At the r2SCAN meta-GGA level, RbK3Sn2I12 in P1 shows a mean Rb–neighbor distance (8 nearest neighbors) of 3.800 Å.